Calculated properties

amorphous InGaZnO4 quenched at 270 K/ps, In atom (bonded to 5 O; 3.38 Å from the defect) at interstitial H (charge +1; as a hydroxyl; nearest metals In at 2.5 Å, Zn at 2.5 Å, Zn at 2.7 Å, Zn at 2.7 Å and In at 2.7 Å) by r2SCAN (remark: not checked against measurements; a learned potential made the glass; without the cell's charged background, about 0.2 eV higher per unit of positive charge; with the core hole its sign may differ) -> initial-state In 1s core-level shift (CLS) from the mean In binding energy in the defect-free film -0.18 eV, In 1s binding energy shift without final-state effects, relative to the same atom in the absence of the defect 0.12 eV